{"compound": "H/Si(001)-(2×1) surface", "system": "neutral Sb atom on Si's site, 2.36 nm² supercell", "method": "RPBE//r2SCAN+rVV10", "remark": "r2SCAN+rVV10 missed its lab check; a state is metallic, and so sensitive to the k-mesh", "E(layer 6) − E(layer 9), negative if favorable [eV]": 0, "segregation energy from the ninth atomic layer to the top atomic layer, with that site's H gone to the gas as ½ H2 (negative if favourable) [eV]": -1.41}